First-principles data

Formula, Symmetry, Functional, ρ [g/cm3], Energy above the convex hull of competing phases [meV atom⁻¹], E_coh per atom [eV atom⁻¹], Density of states at the Fermi level [per eV per atom]
SrGaH, R-3m, r²SCAN, 4.09, 66, 2.89, 0.27